{"compound": "isolated Pd atom on defective free-standing ML 1T-PtSe2 (one V_Se, upper Se sublayer)", "method": "r2SCAN+rVV10", "remark": "not checked against measurements", "barrier to pass through the sheet from where it lands (from above) [eV]": 3.09, "barrier to pass through the sheet from where it lands (from below) [eV]": 1.27}
{"compound": "single Sb atom on freestanding monolayer 1H-MoS2 with a V_Mo defect", "method": "HSE06+rVV10 on r2SCAN+rVV10 geometries", "remark": "not checked against measurements; a trap on the path costs more to leave; assumes that the spin changes freely; leaving the opening costs more", "barrier to pass through the sheet from where it lands [eV]": 1.32}
{"compound": "Cd (single atom) / free-standing pristine 1L 1H-MoTe2", "method": "rev-vdW-DF2 on r2SCAN+rVV10 geometries", "remark": "not checked against measurements; assumes that the spin changes freely", "barrier to pass through the sheet from where it lands [eV]": 3.06}
{"compound": "lone sodium adatom on suspended monolayer 1H-MoSe2 with one oxygen dopant replacing an Se atom of the upper face", "method": "r2SCAN+rVV10", "remark": "not checked against measurements", "barrier to pass through the sheet from where it lands (from above) [eV]": 5.48, "barrier to pass through the sheet from where it lands (from below) [eV]": 4.97}
{"compound": "lone platinum adatom on suspended monolayer 1H-TaS2 with one oxygen dopant replacing an S atom of the upper face", "method": "rev-vdW-DF2", "remark": "not checked against measurements", "barrier to pass through the sheet from where it lands (from above) [eV]": 2.04, "barrier to pass through the sheet from where it lands (from below) [eV]": 2.49, "barrier to pass through the sheet from its deepest site [eV]": 2.50}
{"compound": "one Bi atom on free-standing monolayer 1T-ZrS2 with one S vacancy in the upper face", "method": "rev-vdW-DF2 on r2SCAN+rVV10 geometries", "remark": "not checked against measurements; may not be converged", "barrier to pass through the sheet from where it lands (from above) [eV]": 3.47, "barrier to pass through the sheet from where it lands (from below) [eV]": 3.47}
{"compound": "one Ti atom on free-standing monolayer 1H-MoS2 with Re in place of one Mo", "method": "HSE06+rVV10 on r2SCAN+rVV10 geometries", "remark": "not checked against measurements", "barrier to pass through the sheet from where it lands [eV]": 1.25}
{"compound": "one V atom on a free-standing h-BN monolayer with a four-atom vacancy (one N atom plus its three nearest neighbors removed)", "method": "r2SCAN+rVV10", "remark": "not checked against measurements; the atom falls into the opening, which then holds it; leaving the opening costs more", "barrier to pass through the sheet from where it lands [eV]": 0.00}
{"compound": "one Ag atom on free-standing pristine monolayer 1H-MoS2, at 2% biaxial tension", "method": "r2SCAN+rVV10", "remark": "not checked against measurements", "barrier to pass through the sheet from where it lands [eV]": 4.72}
{"compound": "Cs (single atom) / free-standing pristine 1L 1H-TaS2", "method": "r2SCAN+rVV10 on rev-vdW-DF2 geometries", "remark": "not checked against measurements; noisy, as this method makes the sheet falsely magnetic", "barrier to pass through the sheet from where it lands [eV]": 13.02}
{"compound": "one Ni atom on free-standing pristine monolayer 1H-MoS2, at 4% biaxial tension", "method": "RPBE on r2SCAN+rVV10 geometries", "remark": "not checked against measurements", "barrier to pass through the sheet from where it lands [eV]": 2.31}
{"compound": "one Au atom on free-standing monolayer 1H-MoS2 with one S vacancy in the upper face", "method": "r2SCAN+rVV10", "remark": "not checked against measurements", "barrier to pass through the sheet from where it lands (from above) [eV]": 5.99, "barrier to pass through the sheet from where it lands (from below) [eV]": 3.88}
{"compound": "isolated Nb atom on defective free-standing ML 1T-HfSe2 (one V_Se, upper Se sublayer)", "method": "rev-vdW-DF2 on r2SCAN+rVV10 geometries", "remark": "not checked against measurements; may not be converged", "barrier to pass through the sheet from where it lands (from above) [eV]": 1.51, "barrier to pass through the sheet from where it lands (from below) [eV]": 1.88}
{"compound": "Ti adatom on free-standing graphene with a divacancy", "method": "HSE06+rVV10 on r2SCAN+rVV10 geometries", "remark": "not checked against measurements; leaving the opening costs more", "barrier to pass through the sheet from where it lands [eV]": 1.17}
{"compound": "one In atom on free-standing monolayer 1H-MoS2 with two S vacancies, one in each face and as close as they can be", "method": "rev-vdW-DF2 on r2SCAN+rVV10 geometries", "remark": "not checked against measurements", "barrier to pass through the sheet from where it lands [eV]": 4.47}
{"compound": "one V atom on free-standing pristine monolayer 1H-NbS2", "method": "r2SCAN+rVV10 on rev-vdW-DF2 geometries", "remark": "not checked against measurements; noisy, as this method makes the sheet falsely magnetic", "barrier to pass through the sheet from where it lands [eV]": 3.00}
{"compound": "one Ga atom on free-standing monolayer 1H-MoSe2 with two neighbouring empty Se columns", "method": "HSE06+rVV10 on r2SCAN+rVV10 geometries", "remark": "not checked against measurements; leaving the opening costs more", "barrier to pass through the sheet from where it lands [eV]": 0.08}
{"compound": "one Al atom on free-standing monolayer 1H-MoS2 with one S vacancy in the top face, under 6% biaxial tensile strain", "method": "r2SCAN+rVV10", "remark": "not checked against measurements; from below, a trap on the path costs more to leave; assumes that the spin changes freely", "barrier to pass through the sheet from where it lands (from above) [eV]": 2.08, "barrier to pass through the sheet from where it lands (from below) [eV]": 0.96}
{"compound": "one Pd atom on free-standing monolayer 1H-WSe2 with one W vacancy", "method": "RPBE on r2SCAN+rVV10 geometries", "remark": "not checked against measurements; leaving the opening costs more", "barrier to pass through the sheet from where it lands (from above) [eV]": 0.04, "barrier to pass through the sheet from where it lands (from below) [eV]": 0.04}
{"compound": "one Zn atom on free-standing monolayer h-BN with a four-atom hole (one N and its three neighbours) whose 6 rim atoms are replaced by O", "method": "HSE06+rVV10 on r2SCAN+rVV10 geometries", "remark": "not checked against measurements", "barrier to pass through the sheet from where it lands [eV]": 1.35}
{"compound": "one Pd atom on free-standing monolayer h-BN with a single N vacancy", "method": "RPBE on r2SCAN+rVV10 geometries", "remark": "not checked against measurements", "barrier to pass through the sheet from where it lands (from above) [eV]": 3.95, "barrier to pass through the sheet from where it lands (from below) [eV]": 3.96}
{"compound": "isolated Au atom on suspended pristine graphene", "method": "RPBE on r2SCAN+rVV10 geometries", "remark": "not checked against measurements", "barrier to pass through the sheet from where it lands [eV]": 9.91}
{"compound": "one Cu atom on free-standing monolayer 1H-WSe2 with one Se vacancy in the upper face", "method": "HSE06+rVV10 on r2SCAN+rVV10 geometries", "remark": "not checked against measurements; the path crosses beside the opening", "barrier to pass through the sheet from where it lands (from above) [eV]": 3.99, "barrier to pass through the sheet from where it lands (from below) [eV]": 2.36}
{"compound": "one Mo atom on free-standing pristine monolayer 1H-MoS2, at 4% biaxial tension", "method": "HSE06+rVV10 on r2SCAN+rVV10 geometries", "remark": "not checked against measurements; may not be converged; a trap on the path costs more to leave; assumes that the spin changes freely", "barrier to pass through the sheet from where it lands [eV]": 0.10}
{"compound": "one In atom on free-standing graphene with a six-atom hole (one ring) whose 6 rim atoms are replaced by O", "method": "r2SCAN+rVV10", "remark": "not checked against measurements; leaving the opening costs more", "barrier to pass through the sheet from where it lands [eV]": 0.01}
{"compound": "one Ti atom on a free-standing 1H-WS2 monolayer with a top-bottom S vacancy pair at the closest possible separation", "method": "rev-vdW-DF2 on r2SCAN+rVV10 geometries", "remark": "not checked against measurements", "barrier to pass through the sheet from where it lands [eV]": 4.35}
{"compound": "one Mo atom on free-standing monolayer 1H-WSe2 with a vacancy of one W and three of its Se neighbours (cut from the upper face)", "method": "HSE06+rVV10 on r2SCAN+rVV10 geometries", "remark": "not checked against measurements; a trap on the path costs more to leave; leaving the opening costs more", "barrier to pass through the sheet from where it lands (from above) [eV]": 1.14, "barrier to pass through the sheet from where it lands (from below) [eV]": 0.29}
{"compound": "one Ni atom on free-standing monolayer graphene with a single C vacancy at 4% biaxial stretching", "method": "RPBE on r2SCAN+rVV10 geometries", "remark": "not checked against measurements; leaving the opening costs more", "barrier to pass through the sheet from where it lands [eV]": 1.18}
{"compound": "single In adatom on a free-standing pristine InSe monolayer", "method": "RPBE on r2SCAN+rVV10 geometries", "remark": "not checked against measurements", "barrier to pass through the sheet from where it lands [eV]": 2.13}
{"compound": "Mn (single atom) / free-standing pristine 1L 1H-NbS2", "method": "r2SCAN+rVV10 on rev-vdW-DF2 geometries", "remark": "not checked against measurements; assumes that the spin changes freely; noisy, as this method makes the sheet falsely magnetic", "barrier to pass through the sheet from where it lands [eV]": 3.98}
{"compound": "one Sb atom on a free-standing 1H-MoSe2 monolayer with a top-bottom Se vacancy pair at the closest possible separation", "method": "rev-vdW-DF2 on r2SCAN+rVV10 geometries", "remark": "not checked against measurements; leaving the opening costs more", "barrier to pass through the sheet from where it lands [eV]": 2.17}
{"compound": "one Pt atom on free-standing monolayer h-BN with a single B vacancy", "method": "r2SCAN+rVV10", "remark": "not checked against measurements; leaving the opening costs more", "barrier to pass through the sheet from where it lands [eV]": 1.33}